Q: What does DFT (LDA) give for IrIn4 [Im-3m, No. 229]?
A: The formation energy is 0.0 eV per atom.

Q: What does hybrid DFT (HSE06) give for CsAgSe [Cmcm, No. 63]?
A: The volume is 41 Å³ per atom.

Q: What does LAK give for Pt4SiGe [Pmn21] (remark: doubtful: it includes the strain energy of another functional's geometry)?
A: The formation energy is -0.5 eV per atom.

Task: estimate the hybrid DFT (HSE06) result for Ti3NbMn4 [Fmmm, No. 69].
Answer: density of states within about 0.4 eV of the Fermi level 0.866 states/eV per atom